{"compound": "InGaZnO4 quenched into the amorphous state at 270 K ps⁻¹", "system": "Zn atom (neighbours O at 1.92, 1.95, 2.07 and 2.13 Å; nearest metal Zn at 2.71 Å), quenched, defect-free, sample ID 3", "method": "LAK ΔSCF on r²SCAN geometries", "remark": "not checked against measurements; a learned potential made the glass", "core-level Zn 2p binding-energy shift (relative to its element's mean in the defect-free film) [eV]": 0.27}